Formula & System & Functional & Remark & Lowest single-hop barrier (charge +2, the vacancy moves) [eV] \\
\hline
V_O in amorphous Sn-Zn-O (Sn:Zn = 1:1 at. ratio) & mean value over the sites & DD-PBE0 & a learned potential made the glass; not checked against measurements & 0.55 \\